subsurface S interstitial at the Al-terminated RuAl(100) surface, energetically most favourable site 2.15–4.3 Å into the slab, at 1.4 S atoms per square nanometre by rev-vdW-DF2 → S height above the topmost atoms of the clean surface -4.16 Å, S–Al nearest-neighbour distance 2.10 Å, S–Ru nearest-neighbour distance 2.23 Å, QTAIM charge of S -1.20 e
the product complex of the gas-phase ligand exchange ZrF4 + AlH3 → ZrHF3 + AlH2F, singlet by ωB97X-D3(BJ) → r_Al–F (bond formed during the reaction) 1.81 Å, Mayer bond order (MBO) of the Al–F bond created during the reaction 0.62
single gas-phase pair of neutral Sc and Ni atoms, most stable electronic state found by scalar-relativistic r2SCAN → highest occupied molecular orbital energy at a separation of 0.5 Å -4.51 eV, highest occupied molecular orbital energy at a separation of 0.6 Å -3.02 eV, highest occupied molecular orbital energy at a separation of 0.7 Å -2.78 eV, highest occupied molecular orbital energy at a separation of 0.8 Å -2.82 eV, highest occupied molecular orbital energy at a separation of 0.9 Å -2.92 eV, highest occupied molecular orbital energy at a separation of 1 Å -2.99 eV
La–Y co-doped polar o-phase Hf0.5Zr0.5O2 (Pca2_1) with La on 3.12% and Y on 3.12% of cation sites, compensated by vacancies on 1.56% of O sites, σ = 0, Hf15Zr15LaYO63 SQS (one configuration), monodomain, direction 1 = longest axis, direction 3 = +P defined from the fluorite structure by DFT-PBEsol (remark: not checked against measurements) → piezoelectric constant e33 -1.48 C/m², piezoelectric constant e31 -1.35 C/m², piezoelectric constant e32 -1.65 C/m², piezoelectric constant e15 -0.21 C/m², piezoelectric constant e24 0.67 C/m²
OH-terminated amorphous SiO2 (4.1 OH nm⁻²), C atom (in a molecule with no bond to the surface; bonded to 3 H and O) of intact adsorbed Hf(MeCp)2Me(OMe), adsorbed at an areal density of 0.69/nm² by r2SCAN+rVV10 (remark: one small patch, and a learned potential made the glass; the surface is metastable, as it has a lower form) → internuclear distance of the carbon-hydrogen bond 1.09 Å, internuclear distance of the carbon-oxygen bond 1.42 Å, Δz above the uppermost heavy atom of the adsorbate-free surface 2.0 Å
M-phase (P21/c) ZrO2 (110) film with 7 layers of metal ions and vacuum on both sides, clean surface by r2SCAN+rVV10 (remark: not checked against measurements) → surface energy per unit area (mean of both faces) 1.9 J/m², excess energy over the monoclinic bulk crystal (space group P21/c) 647.3 meV per cation, vacuum-level difference ΔE_vac between the two sides (absolute value) 0.07 eV
gaseous Mo(PF3)2, name: bis(trifluorophosphine)molybdenum by ωB97M-V without VV10//ωB97X-D3(BJ) (remark: a ground state's spin is unsure) → dipole moment 5.96 D
adatom of W on free-standing monolayer WS2 (2H) under 2% biaxial compression by hybrid DFT (HSE06) (remark: the same atoms are lower as another defect; such values missed their lab check) → (+/0) level relative to the valence band maximum 0.93 eV, (+/0) level's depth below the conduction band minimum 1.62 eV, ε(+1/0) vs. vacuum -5.10 eV